crystal, theory, decadic logarithm of the forward rate coefficient in s⁻¹ at 200 °C, decadic logarithm of the forward rate coefficient in s⁻¹ at 300 °C, decadic logarithm of the forward rate coefficient in s⁻¹ at 400 °C, "common logarithm of the rate constant of the back reaction in s⁻¹ per site, at 300 °C and unit coverages"
reaction Mo((CH3)3CN)2(CH3NCH2)(N(CH3)2)* → Mo((CH3)3CN)2(N(CH3)2)* + CH3NCH2* on Mo(321), harmonic transition-state theory on RPBE//rev-vdW-DF2, 9.0, 9.6, 10.1, -7.6